Computed values

gas-phase proton-transfer reaction Rh(CH$_2$CHCH$_2$)(CO)$_2$ + N$_2$H$_4$ → Rh(NH$_2$NH)(CO)$_2$ + CH$_3$CHCH$_2$ / ωB97X-D3(BJ) / activation entropy ΔS‡ at 298 K and 1 bar for the singlet pathway from isolated reactants -164.5 J/(mol K) / ZPE contribution to ΔH‡ relative to the separated reactants on the singlet surface -7.2 kJ/mol
gas-phase reaction SiF2(CH3)2 → SiF2CH2 + CH4 / optB88-vdW//PBE0-D3(BJ) (remark: the same calculation in ωB97M-V missed its lab check on main-group barriers) / enthalpy of activation at 298 K for a single step 361.4 kJ/mol
the reaction SiH(CH3)2* → Si(CH3)2* + H* on Ir(111) / harmonic transition-state theory on optB88-vdW//rev-vdW-DF2 (remark: the same calculation in rev-vdW-DF2 missed its lab check on barriers; no saddle was found on the path) / log10(k$_1$/s⁻¹), forward step, T = 200 °C 13.0 / log10(k$_1$/s⁻¹), forward step, T = 300 °C 13.1 / log10(k$_1$/s⁻¹), forward step, T = 400 °C 13.1 / base-10 logarithm of the per-site reverse rate constant in s⁻¹ at 300 °C and unit coverages 4.0
F at the coincidence interface of Mo(110) with N-terminated TiN(111), one solute atom per 0.98 nm², matched at 14:13 surface cells, rotated by 0.8°, TiN strained by 0.2% and -2.7% / PBEsol (remark: the same calculation in r2SCAN missed its lab check; an idealized interface, with no sites tried inside the TiN; the fracture surfaces are metastable) / Rice-Wang ΔW$_{sep}$ per solute, solute retained on the cleaved Mo surface (< 0 embrittling) -3.77 eV
rhombohedral germanium telluride, strontium at the germanium position / r2SCAN+rVV10 with HSE06 band edges (remark: this method missed its lab check) / stable dopant charge state q (the only one) 0.00 e
Si-doped monoclinic ZrO$_2$ (P21/c) with 12.5% of cation sites substituted, stress-free, one quasi-random Zr28Si4O64 cell / r2SCAN+rVV10 (remark: the monoclinic phase is strongly distorted; a more distorted form of the stress-free monoclinic phase is lower) / effective coordination of Si atoms 4.4 / mean Si bond length 1.706 angstrom / effective coordination of Zr atoms 6.3 / mean Zr bond length 2.122 angstrom / effective coordination of O atoms 2.7 / mean O bond length 2.017 angstrom
regular near-interface Si–Si bond in SiO$_2$/Si$_{0.75}$Ge$_{0.25}$(001) (Si$_{0.75}$Ge$_{0.25}$ pseudomorphic to Si), 1.6 Å into the Si0.75Ge0.25 from interface 1, total charge 0, reaction: Si-Si + HCl → Si-Cl + H-Si / r2SCAN + transition-state theory with a kT/h prefactor (remark: one path at one site in one model; more than one step, with one saddle converged; not checked against measurements) / log10 of the ZPE-corrected forward rate constant in s⁻¹ at 125 °C -3.4 / log10 of the ZPE-corrected forward rate constant in s⁻¹ at 400 °C 3.5 / base-10 logarithm of the reverse rate constant (s⁻¹) including zero-point energy at 125 °C 2.6 / base-10 logarithm of the reverse rate constant (s⁻¹) including zero-point energy at 400 °C 7.0
dissociative (e,2e) reaction of gas-phase NI$_2$ leading to neutral NI and the I⁺ ion / CCSD(T)//ωB97X-D3(BJ) (remark: not checked against measurements) / thermochemical reaction threshold ΔE(0 K) 11.50 eV
exchange reaction GeH$_4$(g) + Zn(C$_2$H$_5$)$_2$(g) → GeH$_3$CH$_2$CH$_3$(g) + ZnH(C$_2$H$_5$)(g) / ωB97X-D3(BJ) / Ge–H bond distance (reacting bond, first reactant) 1.53 angstrom / Mayer bond order in reactant 1 of the Ge–H bond involved in the reaction 0.96 / Ge Hirshfeld charge (first reactant) 0.24 e / length of the zinc–carbon bond that reacts in the second reactant 1.96 angstrom / Mayer bond order (MBO) of the reactive Zn–C bond in the second reactant 0.97 / Hirshfeld (stockholder) charge of zinc in the second reactant 0.48 e
gaseous AlCl2(NH2)⁻, doublet, anion of: amidodichloroaluminium / ωB97X-D3(BJ) / Hirshfeld charge on Al 0.11 e / minimum Hirshfeld charge on a single Cl atom -0.40 e / maximum Cl partial atomic charge (Hirshfeld) -0.38 e / Hirshfeld charge on the NH2 ligand -0.33 e / Hirshfeld spin population ρ$_{spin}$(Al) 0.77 / lowest Hirshfeld spin population (N$_α$ − N$_β$) on one Cl atom 0.07
4H-SiC(0001), with one H on each top Si atom, reaction Si-H* + HfCl4 → Si-HfCl3* + HCl (ligand exchange on a hydrogen-ended surface), 0.98 nm² cell / transition-state theory on ωB97M-V//r2SCAN+rVV10 (remark: not checked against measurements; on the hexagonally stacked one of this polytype's two terraces) / log10(rate/s⁻¹) per free site from the gas at 1 Torr, 100 °C -33.0 / log10(rate/s⁻¹) per free site from the gas at 1 Torr, 200 °C -25.8 / log10(rate/s⁻¹) per free site from the gas at 1 Torr, 300 °C -21.0 / log10(rate/s⁻¹) per free site from the gas at 1 Torr, 400 °C -17.7 / log₁₀ of the first-order rate constant for reaction from the adsorbed state, in s⁻¹, at 100 °C -26.3 / log₁₀ of the first-order rate constant for reaction from the adsorbed state, in s⁻¹, at 200 °C -18.1
pseudomorphic Ni on Nb(110) / RPBE (remark: the same calculation in r2SCAN+rVV10 missed its lab check on wetting) / per-atom energy of deposited monolayer 1 relative to the unstrained bulk metal (negative if the film wets the substrate) -0.23 eV / formation energy per atom of monolayer 2 relative to the unstrained bulk metal 0.61 eV / formation energy per atom of monolayer 3 relative to the unstrained bulk metal 0.34 eV / areal energy cost of depositing the first monolayer from the bulk metal (negative if favorable) -0.47 J/m² / mean adatom binding energy in the first ML, gas-phase atom reference (positive = bound) 4.36 eV / subsurface burial energy of the first monolayer, per atom (negative if burial is favored) 0.42 eV
wurtzite-structure GaN with 4.17% of its cation sites occupied by Er, stress-free, one quasi-random Ga46Er2N48 cell, uniform polarization reversal through the layered hexagonal structure / r2SCAN (remark: the same calculation in r2SCAN+rVV10 missed its lab check; real films switch at far lower fields) / forward-switching intrinsic E$_c$, from the steepest gradient of the energy–polarization path 37.4 MV/cm / theoretical intrinsic coercivity from the steepest slope of the polarization-reversal path, backward 37.5 MV/cm
the aqueous equilibrium [Si(H2SiO4)(OH)3]⁻ + H4SiO4 ⇌ [Si(H2SiO4)(H3SiO4)(OH)2]⁻ + H2O, ligand, in any protonation state: silicate / DLPNO-CCSD(T)/CBS//B3LYP-D4 plus ωB97M-V/SMD solvation with no outer waters (remark: not checked against measurements, and ωB97M-V/SMD's mean absolute error on binding constants is 8.1 log units) / log K$_{eq}$ at 25 °C 4.5
H$_2$ interstitial in amorphous InGaZnO$_4$ with a low mass density of 5.24 g cm⁻³, mean over sites beside voids / r2SCAN + transition-state theory (remark: a learned potential made the glass; not checked against measurements) / log10 of the lowest-barrier hop's rate per second, charge 0, H$_2$ moving to another site, at 100 °C -1.7 / log10 of the lowest-barrier hop's rate per second, charge 0, H$_2$ moving to another site, at 250 °C 2.1 / log10 of the lowest-barrier hop's rate per second, charge 0, H$_2$ moving to another site, at 400 °C 4.1
bare α-Al2O3(0001), surface Al atom (bonded to 3 O, and to C of the adsorbate; 0.4 Å above the adsorbate-free surface's top heavy atom) beside intact adsorbed hexafluorobutadiene, coverage 0.73 per nm² / PBEsol ΔSCF on r2SCAN+rVV10 geometries (remark: its lab check passed, but had no case like this; its calibration, in a metal, may not carry over) / BE(Al 2p3/2) relative to E$_{vac}$ of the surface prior to adsorption (single-line experimental calibration) 77.55 eV
gas-phase reaction AlCl2(iPr-amd) → AlCl2 + iPr-amd, iPr-amd: N,N'-diisopropylacetamidinato / CCSD(T)//PBE0-D3(BJ) (remark: not checked against measurements) / bond dissociation energy at 298 K (as an enthalpy) 529.8 kJ/mol
elementary step cyclo[CCHCH(O)CHCHCH]* → cyclo[CCCH(O)CHCHCH]* + H* on the Rh(211) surface / r2SCAN+rVV10//rev-vdW-DF2 (remark: not checked against measurements; the slab's lower magnetic state isn't used) / ΔE$_{rxn}$ (species adsorbed separately) -0.52 eV
(31$\bar{4}$0)-plane 180° domain wall of wz-GaN, an IDB* with a kink every 3½ cells, whose step moves those kinks, at +2% biaxial strain across the polar axis / r2SCAN+rVV10 (remark: not checked against measurements; small changes of the gap are unreliable) / calculated bandgap energy (of a single domain, on the supercell's k-mesh) 2.12 eV / calculated bandgap energy (with the walls, on the supercell's k-mesh) 2.09 eV / VBM shift relative to a single domain 0.04 eV / conduction band edge relative to a single domain's 0.02 eV
aqueous cleavage of the Sn-O bond of Sn(OH)3-OSn(OH)2CH3 (a cluster model of a tin-oxo resist) by water, 3 further explicit waters, in pure water, hydrolysis / ωB97M-V/C-PCM//B3LYP-D4 (remark: this method missed its lab check; the metal has fewer neighbors than in many solids, so may react far more easily than its film; the metal may hold too few waters; ωB97M-V's barriers on metals are below measured ones; forms with a further bridge, which can be much lower, were left out) / activation free energy at 25 °C (largest rise from the reactants or any earlier minimum) 40.0 kJ/mol / log10 k (Eyring, per bond, k in s⁻¹, 25 °C, pure water) 5.8
splitting of adsorbed O$_2$ into 2 adsorbed oxygen atoms on the silicon-terminated (112) face of tetragonal MoSi$_2$ already carrying 12.1 oxygen atoms per square nanometer, 1.24 nm² cell / harmonic transition-state theory on rev-vdW-DF2 (remark: this method missed its lab check on clean surfaces' barriers; the surface itself rearranges; the layer rearranges into a higher form than its reference, and a lower one may exist; the layer has a lower arrangement that the search missed; may include a further rebuilding of the surface; the path may rise further; only an estimate, as no saddle converged) / base-10 logarithm of the per-site reverse rate constant in s⁻¹ at 300 °C and unit coverages -22.1
reaction TiCpCl* → TiCl* + (Cp)* on Si-terminated C54-TiSi2(111) precovered with 8.8 Si per nm², 1.36 nm² cell / harmonic transition-state theory on rev-vdW-DF2 (remark: this method missed its lab check on clean surfaces' barriers; the saddle is mainly another motion than the bond's breaking) / log10(k$_1$/s⁻¹), forward step, T = 200 °C 0.2 / log10(k$_1$/s⁻¹), forward step, T = 300 °C 2.5 / log10(k$_1$/s⁻¹), forward step, T = 400 °C 4.2 / base-10 logarithm of the per-site reverse rate constant in s⁻¹ at 300 °C and unit coverages 10.9
trinickel aluminide (Ni$_3$Al) in Pm$\bar{3}$m, No. 221, one F atom captured by the Ni monovacancy, F next to 1 Al and 2 Ni, including the vacancy's formation, F taken from F2 gas, removed Ni referred to the pure element / r2SCAN (remark: not checked against measurements; run without spin, though r2SCAN would give the crystal moments) / solution energy without ZPE correction 0.02 eV / ZPE-corrected solution energy 0.03 eV
SiCl4 adsorbed on fluorinated β-Ga2O3(010), with 2.9 terminal F and 8.7 bridging F per nm², coverage 0.73 per nm², reacted: split into SiCl3 (on F) and Cl (on Ga), 1 Si-Cl bond opened / HSE06-D3//r2SCAN+rVV10 (remark: not checked against measurements; the surface is metastable, as it has a lower form; other products may be lower) / reaction energy for chemisorption from the gas, with reaction at the surface (negative = exothermic) -1.47 eV